compound	symmetry	method	remark	heat of formation [eV atom⁻¹]	observed
In2C3	C2/m	optPBE-vdW	-	0.74	-
Ga2CuIr2VTi2	P-4m2	DFT-HSE06	-	-0.83	-
Zn2HgBeMg2Te6	C2	DFT-r2SCAN	-	-0.63	-
MgZrAu2Si2	P-6m2	DFT (LDA)	doubtful: it includes the strain energy of another functional's geometry	-0.62	-
ScLuCS	R3m	optB88-vdW	doubtful: it includes the strain energy of another functional's geometry	-1.53	-
Pd2Cu2InSn	I4mm	DFT-HSE06	-	-0.36	-
Al4Ga3Ba	P4/mmm	r²SCAN+D4	-	-0.25	-
fluorite-type In2Au	-	r²SCAN-L	-	-0.25	formation enthalpy -18 kcal/mol (298.15 K)
B4P2AsSb	Pmm2	DFT-r2SCAN	-	-0.10	-
oP10-chromium tetraboride	-	SOGGA	-	-0.38	-
YMgSiGe2	P3m1	r²SCAN+SOC	-	-0.32	-
HfYNO2	I212121	DFT-PBEsol	doubtful: two programs disagree under PBEsol	-2.87	-
InCu3Y2	Cm	optPBE-vdW	doubtful: it includes the strain energy of another functional's geometry	-0.31	-
Zn2CdS3	Cmc21	r²SCAN+rVV10	-	-0.95	-
SnZnK2SeTe3	Cm	optB88-vdW	doubtful: it includes the strain energy of another functional's geometry	-0.64	-
ordered MgSe0.5Te0.5	P4/mmm	MS2	-	-1.06	-